| Formula | Space group | System | Method | Hole transport effective mass m*_σ from HSE06 bands [m_e] |
|---|---|---|---|---|
| AlN | #216 | carriers: holes | a thermal average over PBEsol's bands (fitted to HSE06's, with spin-orbit coupling) | 1.520 |